At the SCAN level, rock-salt SrTe [Fm-3m] (+3% biaxial strain in the (001) plane, other dimensions held) (remark: doubtful) shows a mean electron mass of 0.38 electron masses.